Computed values

| compound | symmetry | case | method | result |
|---|---|---|---|---|
| sanmartinite (zinc tungstate) | - | -1.5% uniaxial strain parallel to [100] | HSE06@PBE | theoretical electronic band gap 4.74 eV |
| monoclinic AgIn5Te8 | C2, #5 | 1 GPa | GGA-PBEsol | lattice constant a 8.683 Å; b-axis length 12.24 Å; c-axis lattice parameter 8.702 Å; crystallographic density D_x 6.113 g/cm^3; mean NN distance 2.765 Å; shortest In nearest-neighbour distance 2.755 Å |
| rhombohedral Zr2W2C3 | R3m, #160 | biaxially strained by +1% in the (0001) plane | GGA-PBEsol | cell volume per atom 12.6 Å3/atom |
| monoclinic HfZr2TiO8 | Cm, #8 | 4 GPa | GGA-PBE | lattice constant a 11.08 Å; b-axis length 3.957 Å; c-axis lattice parameter 7.886 Å; crystallographic density D_x 5.518 g/cm^3; mean NN distance 2.007 Å; shortest Hf nearest-neighbour distance 2.029 Å |